1. InS in P6₃/mmc, 2D form, 2 layers: DFT (LDA) ionization energy 6.26 eV
2. Nb2CN in Imma, neutral C vacancy (site 2 of 2), 32-atom cell: DFT-r2SCAN average displacement of first-nearest-neighbor atoms away from the defect site 0.021 Å, largest displacement of a host atom 0.080 Å
3. TaN, (10-10) slab, about 8 Å thick, with W for the outermost Ta: DFT-HSE06 (remark: doubtful: this k-mesh is coarse for a metal) vacuum work function 4.53 eV
4. ZnSiN₂ in R3m, (11-20)-oriented surface, 6.1 Å film: DFT-PBEsol mean distance to the closest neighbouring atom 1.749 Å, height difference between the highest and lowest nuclei in the film 5.270 Å, minimum distance between any two atoms 1.641 Å
5. AlIn₄AsP₄ in Cm: DFT (LDA) calculated largest energy gap near the Fermi level 0.283 eV, calculated HOMO-LUMO gap 0.283 eV
6. ZnGaInO₄ in R3m, (11-20)-oriented surface, 6.7 Å film: PBE0+D4 electron affinity 3.98 eV
7. Ge2SnSiO8 in P1: MACE-MPA-0 (machine-learned potential) bulk modulus B 26 GPa
8. SnZrBa₂O₆ in Fm-3m, neutral V_Sn, 40-atom cell: DFT-PBE (remark: doubtful: the moment doesn't fit the electron count, so bands are partly filled on this k-mesh) net magnetic moment of the simulation cell (spin only) 3.333 Bohr magnetons, highest spin moment of any atom 0.423 Bohr magnetons
9. GePb₂ in I-4m2, (100)-oriented surface, 9.3 Å film: DFT-PBE surface energy 0.09 J m-2
10. ordered Sn₀.₅Ge₀.₅O₂ in P2₁/c: PBE0 calculated largest energy gap near the Fermi level 2.931 eV, calculated HOMO-LUMO gap 2.931 eV
11. BiSnSbSe₄ in R3m, neutral Se_Sb, 28-atom cell, from the pure elements: PET-MAD-S 1.6 (machine-learned potential) (remark: doubtful: it includes the strain energy of another functional's geometry) defect formation energy 1.21 eV
12. SiSSe in P3m1, 2D form, 1 layer: r2SCAN+D3(BJ) (remark: doubtful) ionization energy 6.16 eV
13. ScGa₅N₆ in R3, neutral Oᵢ, 24-atom cell, from the pure elements: DFT-PBE (remark: doubtful: it includes the strain energy of another functional's geometry) defect formation energy 1.14 eV
14. CuCo2S4 in Fd-3m, Si substituting for Co, 12.5% Si: LAK D(E) averaged from about 0.4 eV below to about 0.4 eV above E_F 0.398 states/eV per atom
15. ordered ZnSe₀.₈Te₀.₂ in Cm: DFT (LDA) calculated largest energy gap near the Fermi level 0.430 eV, calculated HOMO-LUMO gap 0.430 eV
16. SnTi₃Si₄S₁₆ in I-4m2: DFT (LDA) (remark: doubtful: the cell and its end members may not have kept one structure) enthalpy of mixing ΔH_mix from the P-4m2 end members SnSiS₄ and TiSiS₄ 3.943 meV per atom
17. NiPd₃ in C2/c, (001)-oriented surface, 8.8 Å film: vdW-DF-cx vacuum work function 5.24 eV
18. SiC in P6₃/mmc, (11-20)-oriented surface, 8.6 Å film: DFT-r2SCAN (remark: doubtful: it includes the strain energy of another functional's geometry) surface energy 2.76 J m-2 [experiment: SiC (phase not stated): mean surface energy = 2.8 J/m² (ceramic)]
19. D019 SnMg₃, (0001)-oriented surface, 10.4 Å film: PET-OMat-S (machine-learned potential) surface energy 0.49 J m-2
20. SnSi₄C₃Ge₂ in R3m: DFT-PBE calculated bandgap 0.00 eV
21. B₄P₃N in P6₃mc: GFN1-xTB (tight binding) polycrystalline P-wave velocity 11.73 km s⁻¹, transverse acoustic velocity v_T in polycrystalline form 7.356 km s⁻¹, elastic-constant Debye temperature T_D 1109 K
22. SnAgLi₂ in Fm-3m, (110)-oriented surface, 6.9 Å film: DFT-PBE D(E) averaged from about 0.2 eV below to about 0.2 eV above E_F 0.413 states/eV per atom
23. Sc4Au4SnGe3 in P-43m: DFT-PBEsol bulk modulus B 106 GPa
24. B27 TiSi: DFT-r2SCAN (remark: doubtful: it includes the strain energy of another functional's geometry) formation enthalpy -0.80 eV atom⁻¹ [experiment: formation enthalpy = -39.2 kcal/mol, or -0.85 eV/atom (298 K)]